DFT results

Crystal & Space group & System & Theory & Remark & Result \\
\hline
MgHfZn11 & P-1 & substitutional Ga impurity at the Zn site (Ga_Zn) (next to 10 Zn), 1 in 22 & PET-OMat-S (machine-learned potential) & - & substitutional energy 0.2 eV \\
Ru2NiCu5 & P3m1 & (11-20) facet, 6.4 Å film & HSE06 & doubtful: it includes the strain energy of another functional's geometry & surface energy per unit area 1.9 J/m2 \\
Nb5Sn & C2/m & - & r2SCAN & - & lattice constant a 4.626 Å; lattice constant b 13.80 Å; unit-cell parameter c 3.480 Å \\
In6AlGa3P10 & C2 & - & HSE06 & - & calculated VBM–CBM gap 1.9 eV \\
Ca2ZnCdAsP & Pm & - & MACE-MPA-0 (machine-learned potential) & - & formation energy per atom -0.7 eV/atom \\
La2SeS & P4/mmm & substitutional P impurity at the S site (P_S), 1 in 8 & r2SCAN & - & density of states within about 0.4 eV of the Fermi energy 0.565 states/eV per atom \\
Mg2Cd4Hg2AsTe7 & P1 & middle pair & HSE06 & doubtful: it includes the strain energy of another functional's geometry & E(pair) − E(isolated defects) -0.093 eV \\
MgVO2 & C2/m & substitutional Y impurity at the Mg site (Y_Mg), 1 in 8 & r2SCAN & - & lattice constant a 5.142 Å; lattice constant b 3.083 Å; unit-cell parameter c 5.292 Å; average of the 6 shortest interatomic distances from the doping site 2.260 Å; per-atom volume change ΔV/V_0 3.183 % \\